DFT results

A neutral Ni interstitial in Hf6NiSe2 (space group P31m) (27-atom cell, from the pure elements) was studied in TM (remark: doubtful: it includes the strain energy of another functional's geometry), where its E_form equals 1.10 eV. Within MACE-MPA-0 (machine-learned potential), Hg4SSe3 (space group No. 38) is found to have an atomic volume of 30.1 A^3/atom. PtAu5 (space group No. 65) was studied in r2SCAN, where its lattice constant a equals 4.172 angstrom, its b-axis lattice constant equals 12.05 angstrom, its unit cell dimension c equals 4.085 angstrom, its ρ_calc equals 19.08 g/cm^3, its mean nearest-neighbour (NN) spacing equals 2.852 angstrom and its minimum distance between any two atoms equals 2.846 angstrom. Within vdW-DF3-opt2, TiSe2(001) (space group No. 227) (film 5.0 angstroms in thickness) is found to have an ionization energy of 5.69 eV. Within HSE06, a neutral Se vacancy (site 1 of 4) in Zn2SSe (space group No. 8) (32 atoms/cell) is found to have a theoretical widest DOS gap near the Fermi level E_F of 2.312 eV and a theoretical E_LUMO − E_HOMO of 2.312 eV. Within r2SCAN, VFe8 (space group No. 139) (remark: doubtful) is found to have a heat of formation of -0.06 eV per atom. Within r2SCAN, Cr2C (space group No. 140) is found to have a lattice constant a of 4.851 angstrom, a unit cell dimension c of 4.525 angstrom, a ρ_calc of 7.236 g/cm^3, a mean nearest-neighbour (NN) spacing of 2.120 angstrom and an average distance d_avg from C to the 10 nearest atoms of 2.149 angstrom. Within r2SCAN, Sr3Ni3Ga4 (space group No. 160) is found to have a lattice constant a of 10.31 angstrom, a unit cell dimension c of 6.941 angstrom, a ρ_calc of 5.597 g/cm^3, a mean nearest-neighbour (NN) spacing of 2.588 angstrom and a minimum distance between any two atoms of 2.349 angstrom. Neutral S on the Cd site in Pb2CdSSe2 (space group No. 107) (30 atoms/cell) was studied in PBEsol, where its theoretical widest DOS gap near the Fermi level E_F equals 0.429 eV and its theoretical E_LUMO − E_HOMO equals 0.000 eV. Within HSE12, the (100) surface of RhPd4Ni4 (space group I4/mmm) (7.9 Å film) (remark: doubtful: the cells may be in different spin or electronic states, so their differences needn't come from the stated change) is found to have a work function of 4.44 eV. The (10-11) surface of Au3In3Sn (space group R-3) (13.1 Å film) was studied in r2SCAN (remark: doubtful), where its average DOS within approximately ±0.2 eV of the Fermi level equals 0.371 states/eV per atom. TaIr (space group No. 141) was studied in HSE06, where its average DOS within approximately ±0.2 eV of the Fermi level equals 0.385 states/eV per atom and its Fermi-surface average of v_F equals 5.847 10⁵ m/s.